According to r²SCAN+rVV10, Ba1 O2 Tl2 [#166] has a compression modulus of 38 GPa.
According to r²SCAN+rVV10, Ga1 O6 Sc1 Te1 [#150] has an energy separation to the next conduction band at the CBM of 0.39 eV, a minimum splitting between the top two valence bands near the VBM of 0.00 eV, a lowest hole effective mass in any crystal direction of 6.60 m0, a hole effective mass in the heaviest direction of 13.96 m0, a magnitude of the exchange splitting of the valence band edge of 0.00 eV and a vertical energy spacing from the valence band edge to the next band below of 0.00 eV.
According to r2SCAN, a neutral V<sub>N</sub> center in N4 U3 Zr1 [#65] has a net magnetic moment of the vacancy supercell relative to the pristine supercell of 0.86 μB.
At the r²SCAN+rVV10 level, S2 Tl1 [#140] shows a net magnetization of 0.00 μB per atom.
At the r²SCAN+rVV10 level, Ba9Hg2Te9 [I4/mmm] shows a V/N of 41.4 Å³ per atom.
According to r2SCAN, the (2 0 -1) Cu2 O2 Sr1 surface [#12] has a γ<sub>surf</sub> of 0.56 J/m².
At the r2SCAN level, GaZr2AsS2 [P-4m2] shows a V/N of 17.8 Å³ per atom.
At the r2SCAN level, K2 Mo7 S16 V1 [#1] shows a net magnetization of 0.00 μB per atom.
According to r2SCAN, Nb5In [P4/mmm] has a V/N of 18.6 Å³ per atom.
According to r²SCAN+rVV10, Ra21Hg14Sb4 [Fmmm] has a formation energy of -0.62 eV atom⁻¹.
At the r²SCAN+U+rVV10 level, Cu2 Lu2 O5 [#33] shows a D<sub>calc</sub> of 8.33 g/cc and an energy above the convex hull of competing phases of 22 meV/atom.
According to r2SCAN, interstitial He in Sc2InN [P63/mmc] has a binding energy of an extra helium atom to the host lattice of -2.05 eV, a lattice volume expansion due to a single helium interstitial of 5.2 Å³ and a change in total magnetic moment of the cell on adding one He atom of 0.00 μB.